## surface dissociation step H₂(ad) → 2 H(ad) on molybdenum(321) with a pre-existing hydrogen coverage of 13.5 atoms per nm², 1.11 nm² surface supercell
harmonic transition-state theory on RPBE//rev-vdW-DF2 results
base-10 logarithm of the forward reaction rate constant in s⁻¹ at 200 °C: 12.7
base-10 logarithm of the forward reaction rate constant in s⁻¹ at 300 °C: 12.7
base-10 logarithm of the forward reaction rate constant in s⁻¹ at 400 °C: 12.8
base-10 logarithm of the per-site reverse rate constant in s⁻¹ at 300 °C and unit coverages: 7.9
log10(reaction probability per collision from the gas) at 300 °C, site blocking by the layer ignored: -2.9

## gaseous SnMe(OMe), name: methoxo(methyl)tin
ωB97X-D3(BJ) results
Hirshfeld partial charge on tin: 0.43 e
Hirshfeld charge of the methyl ligand: -0.16 e
net Hirshfeld charge on the methoxide ligand: -0.27 e

## monoclinic HfO2 [P21/c], Nb on Hf's site, charge -1, spin 1, about C1 symmetry, nucleus: Hf with 7 O at 2.05 to 2.26 Å, 3.39 Å from the atom with the most spin
PBEsol on HSE06 geometries results
∫(ρ↑ − ρ↓) dV over the atom's Voronoi cell: 0.021 electrons

## Ir [Fm-3m], interstitial N, most stable site, N next to 4 Ir, N taken from NH3 with release of H2
r2SCAN+rVV10 on rescaled r2SCAN geometries results
remark: the same calculation in r2SCAN missed its lab check on heats of solution
heat of solution without zero-point correction: 3.90 eV
dissolution energy with r2SCAN zero-point correction: 3.51 eV

## orthorhombic (oIII, Pca2_1) Hf₀.₅Zr₀.₅O₂ with 3.12% of its oxygen sites left vacant without charge compensation, coherently strained (001) film, +2% biaxial, disorder represented by one Hf₁₆Zr₁₆O₆₂ quasirandom cell, single ferroelectric domain, 1-axis long, 3-axis parallel to the fluorite-referenced polarization
r2SCAN+rVV10 results
remark: not checked against measurements
elastic tensor component C11: 287 GPa
elastic tensor component C22: 361 GPa
elastic tensor component C33: 316 GPa
elastic tensor component C23: 103 GPa
elastic tensor component C13: 76 GPa
elastic tensor component C12: 93 GPa

## gaseous MoCl3(OiPr), name: trichloro(isopropoxo)molybdenum
PBE0-D3(BJ)//ωB97X-D3(BJ) results
remark: the singlet is spin-contaminated, so the true gap is probably about twice this
ΔE_elec(singlet − triplet): 0.34 eV

## 4H-SiC(0001), with one H on each top Si atom, band of the Si-H stretch of SiH bonded to three C (5 modes per cell) at the reacting site before the step Si-H* + MoO2Cl2 → Si-MoO2Cl* + HCl, 1.0 nm² cell
DFT-PBEsol results
remark: not checked against measurements; rough, from few k-points
infrared intensity per cell, sum of the two in-plane polarizations: 0.0 km/mol

## F_i defect in amorphous In-Ga-Zn oxide, cation ratio In:Ga:Zn = 2:1:2, fluoride site in the -1 state, cation–F distances 2.06 Å (Zn), 2.10 Å (In), 2.14 Å (Zn), EF at the CB edge, vs. ½F₂
DFT-HSE06 results
remark: a learned potential made the glass; not checked against measurements; one site in one model; includes a lasting rearrangement of the glass
energy of formation for charge state -1: -2.82 eV

## bare Cu(100), ordered monolayer of the amine C8H19N (R-NH2 → RNH2*, R = octyl), 5.26 molecules per nm², 2 per cell
optB88-vdW on rev-vdW-DF2 geometries results
remark: this kind of calculation missed its lab check; such changes were mostly too negative; noisy by about 0.05 eV
coating-induced work function change: -2.76 eV

## gas-phase silylation Pt(MeCp)(CH3)3 + SiH4 → Pt(SiH3)(CH3)3 + MeCpH, MeCpH: 1-methylcyclopentadiene
ωB97M-V//ωB97X-D3(BJ) results
remark: not checked against measurements
singlet TS enthalpy relative to isolated reactants (T = 298 K): 144.5 kJ/mol

## gaseous Zr(MeCp)Me(OMe)⁺, cation of: methoxo(methyl)(methylcyclopentadienyl)zirconium
ωB97M-V//ωB97X-D3(BJ) results
multiplicity of the electronic ground state: 1

## wurtzite AlN co-doped with Be (8.33% of cation sites) and Ge (8.33% of cation sites), unstressed single-domain crystal, disorder represented by a single Al₄₀Be₄Ge₄N₄₈ quasirandom cell
DFT-PBEsol results
remark: not checked against measurements
e33 piezoelectric coefficient: 1.49 C/m2
e31 piezoelectric coefficient: -0.59 C/m2
e15 piezoelectric coefficient: -0.30 C/m2
e31,eff of a substrate-clamped thin film: -1.03 C/m2

## a-InGaZnO₄ obtained at a quenching rate of 270 K ps⁻¹, In atom (bonded to 5 O; to 6 O without the defect; 2.58 Å from the defect) at an O vacancy holding one H (charge -1; as H on metal; the missing O was bonded to 2 In and 1 Zn; nearest metals In at 1.9 Å, In at 2.0 Å, In at 2.6 Å, Ga at 3.2 Å and Ga at 3.3 Å)
DFT-r2SCAN results
remark: such values missed their lab check, which had only other elements; a learned potential made the glass; metals trap two of the electrons, and in HSE06 such forms are almost never as stable as charge +1; includes a lasting rearrangement of the glass
¹¹⁵In NMR quadrupolar coupling parameter C_Q: 158 MHz
quadrupolar asymmetry: 0.08

## intermetallic Nb₃Be₂ [P4/mbm, no. 127], (111) single crystal, transport along [101̄], fully diffuse surface scattering (p = 0)
r2SCAN + a Boltzmann size-effect model results
remark: not checked against measurements; its bulk resistivity comes from a calculation that missed its lab check
295 K resistivity of a square nanowire, 5 nm × 5 nm cross-section: 66.1 μΩ-cm
295 K resistivity of a square nanowire, 10 nm × 10 nm cross-section: 54.6 μΩ-cm
295 K resistivity of a square nanowire, 20 nm × 20 nm cross-section: 49.1 μΩ-cm

## MoBr3 adsorbed on Si-terminated tetragonal MoSi2(112)
r2SCAN+rVV10//rev-vdW-DF2 results
remark: the same calculation in rev-vdW-DF2 missed its lab check
adsorbate binding energy (negative = attractive): -5.07 eV
ΔEf (vs. Mo(s), HBr(g), H₂(g)): -4.63 eV

## clean silicon (111) surface with a 2×2 array of adatoms, reaction AsH3(g) → AsH2* + H* (dissociative adsorption; AsH2 goes to the Si adatom and H to the Si rest atom) at an adatom and the nearest rest atom (bare Si and bare Si), surface cell area 1.54 nm²
r2SCAN+rVV10 results
remark: this method missed its lab check on barriers
ΔE‡ (from the adsorbed state): 0.07 eV
TS energy vs. separated reactants: -0.24 eV
reverse barrier height Eb,rev: 1.88 eV

## CH₃CH₂C(O)CHCHCHCH* dissociation to CH₃CH₂C(O)CHCHCHC* + H* at the (0001) surface of ruthenium
rev-vdW-DF2 results
carbon-hydrogen distance in the activated complex (bond being broken): 1.55 Å
modulus of the imaginary harmonic frequency of the transition structure on a rigid slab: 778 cm^-1
net QTAIM charge on the adsorbate in the transition state: -1.00 e
ΔE_ZPE‡ for the forward reaction: -0.08 eV

## ScAl7N8 [Cm], Ta on Sc's site, an ordered alloy, in the growth that favours it most, with chemical potentials relative to the elements of -0.43 eV for Ta and -1.46 eV for Sc
r2SCAN with HSE06 band edges results
remark: the host itself is unstable; the chemical potentials are unsure; not checked against measurements
E_f(q = +2, EF = E_VBM): -4.64 eV
E_f(q = +1, EF = E_VBM): -0.91 eV
E_f(q = 0, EF = E_VBM): 3.42 eV
E_f(q = -1, EF = E_VBM): 8.52 eV
E_f(q = -2, EF = E_VBM): 14.12 eV
formation energy with the Fermi level at midgap: 0.71 eV

## non-crystalline In–Ga–Zn oxide with [In]:[Ga]:[Zn] = 1:3:6, Zn atom (bonded to 4 O; 3.62 Å from the defect) at interstitial H (charge +1; as a hydroxyl; nearest metals Ga at 2.4 Å, Zn at 2.4 Å, Ga at 2.6 Å, In at 2.9 Å and Ga at 3.1 Å)
LAK on r2SCAN geometries results
remark: such values missed their lab check; a learned potential made the glass
⁶⁷Zn quadrupolar coupling constant C_Q: 29.7 MHz

## aqueous conversion of [NbO(C3H2O4)(OH)(H2O)2] (distorted octahedral, singlet, ligand bound by 2 carboxyl O) to [NbO(C3H3O4)(OH)2(H2O)2] (octahedral, singlet, ligand bound by 1 carboxyl O, protonated at carboxyl O), balanced by liquid water; ligand, in any protonation state: malonate
LC-ωPBE-D3(BJ)/SMD//B3LYP-D4 with no outer waters results
remark: not checked against measurements
standard Gibbs energy change at 25 °C: 5.0 kJ/mol

## surface reaction Al(CH₃)₃F* + TiF₃* → Al(CH₃)₂F* + Ti(CH₃)F₃* on the Al-terminated γ-TiAl(110) surface
r2SCAN+rVV10//rev-vdW-DF2 results
remark: this method puts whole depositions too far uphill; the energy of spin polarization is rev-vdW-DF2's; the slab's lower magnetic state isn't used
ΔE_rxn (species adsorbed separately): -1.29 eV

## Ge-doped monoclinic (P21/c) ZrO₂ with 6.25% of the cation sites substituted, the dopants filling adjacent cation planes in turn, normal to the polar phase's c axis, unstrained Zr₃₀Ge₂O₆₄ supercell
DFT-HSE06 results
mean static dielectric constant at fixed strain: 19.1
ε_min^S (static, smallest principal value): 16.4
median principal value of the static relative permittivity tensor, constant strain: 19.4
highest principal static relative permittivity at constant strain: 21.4

## interstitial O in amorphous In-Ga oxide (In:Ga = 1:1), at a site where it rests at charge 0 as a peroxide ion, with O bonded to Ga at 1.92 Å, In at 2.27 Å, and O bonded to Ga at 1.91 Å, Ga at 2.05 Å
HISS results
remark: a learned potential made the glass; not checked against measurements, and a related check on crystals missed; a single hole may be bound too weakly; one site in one model
(0/−1) defect level below the bottom of the conduction band: 0.60 eV
(−1/−2) defect level below the bottom of the conduction band: 1.53 eV
acceptor ionization energy (0/−1): 3.01 eV
(−1/−2) defect level above the top of the valence band: 2.09 eV

## Zr [P6₃/mmc, no. 194], γ-line for a rigid shift of 1/3[1̄21̄0] on the (101̄1) plane
DFT-r2SCAN results
length of the slip vector, b: 3.245 Å